First-principles data

[r²SCAN] elemental silicon (Si) [Fd-3m], compressive loading in the [100] direction, uniaxial stress state: Si–Si bond length (most elongated bond, 0% compressive strain) = 2.356 angstrom, Si–Si bond length (most elongated bond, 0.8% compressive strain) = 2.353 angstrom, Si–Si bond length (most elongated bond, 2% compressive strain) = 2.349 angstrom, Si–Si bond length (most elongated bond, 4% compressive strain) = 2.343 angstrom, Si–Si bond length (most elongated bond, 6% compressive strain) = 2.338 angstrom, Si–Si bond length (most elongated bond, 8% compressive strain) = 2.335 angstrom